Simulation summary

DFT (r2SCAN) predicts that the CuPdLa$_2$ (100) surface (Amm2, orthorhombic) (LaCu-terminated, with LaPd beneath and, on the other side, LaPd-terminated, with LaCu beneath) has an average surface energy of 0.95 J m-2 and a mean direction-averaged surface stress (tensile positive) of 1.0 N/m.

RPA+ on HSE06's orbitals gives Fe migration by the interstitial mechanism in SiC (4H, charge 0, unpaired electrons: 2) (remark: this method missed its lab check) an E$_{mig}$ (within the (0 0 1) plane) of 2.13 eV.